First-principles data

Calculations on orthorhombic Y2GaTe [Cmcm, orthorhombic] with DFT-PBEsol yield a θ_D from elastic constants of 295.8 K. Calculations on the Co_{Fe} defect in tetrataenite (NiFe) (1 in every 16 substituted) with DFT-PBEsol yield an electronic DOS in a window of about ±0.4 eV centered on the Fermi energy of 0.828 states/eV per atom, a spin polarization around the Fermi energy of -25.59 %, a net spin magnetic moment per cell of 50.13 μB and a maximum local spin moment of 2.594 μB. Calculations on the (100) face of tetragonal PrSF [P4/nmm, tetragonal] (slab thickness = 3.9 Å) with DFT-r2SCAN (remark: doubtful: it includes the strain energy of another functional's geometry) yield a surface formation energy of 0.61 J/m2. Calculations on monoclinic ZrPt4S5Se5 [Cm, monoclinic] with HSE06+D3(BJ) yield a calculated E_gap of 0.96 eV.